Calculated properties

At the hybrid DFT (HSE06) level, a neutral Nb vacancy (VNb) (15-fold site) in Nb3AlC in Cmcm, No. 63 (30-atom simulation cell) shows an electronic density of states near the Fermi level (within about 0.4 eV) of 0.392 states/eV per atom.

According to HISS, the (110) Ga2NP surface in Pmc2_1, No. 26 (slab thickness = 12.1 Å) (remark: doubtful: it includes the strain energy of another functional's geometry) has a surface energy σ of 0.76 J/m².

At the BLYP level, the (010) BeHg5Te6 surface in Cm, No. 8 (slab thickness = 13.5 Å) shows a conduction band minimum below the vacuum level of 4.14 eV.

At the DFT (PBEsol) level, Y2FeAl2Ga4 in I4/mmm, No. 139 shows an energy relative to the composition-weighted average of Y2FeGa6 and Y2FeAl6 in their Fm-3m forms of -0.292 meV atom⁻¹.